- H interstitial in an amorphous In-Ga mixed oxide (In:Ga = 3:1 by moles of metal), 180-atom sample no. 4: HSE06 (relaxed in HSE06) (remark: a learned potential made the glass; not checked against measurements; the RPA puts such levels lower in energy) energy below the CB edge at which the formation energies of the most stable +1 site and the most stable -1 site cross (hydride only for charge -1) -1.06 eV, trap depth below E$_{C}$ of the (+1/-1) level, with the energetically preferred site taken for each charge -0.85 eV
- substitutional N at the O site in amorphous InGaZnO$_{4}$, at an O site originally bonded to Ga at 1.89 Å, Ga at 1.89 Å, In at 2.20 Å: HISS (remark: a learned potential made the glass; not checked against measurements, and a related check on crystals missed; a single hole may be bound too weakly; one site in one model) donor level (+/0) below E$_{c}$ 1.44 eV, acceptor level (0/-) below E$_{c}$ 0.85 eV, donor level (+/0) above E$_{v}$ 1.85 eV, acceptor level (0/-) above E$_{v}$ 2.44 eV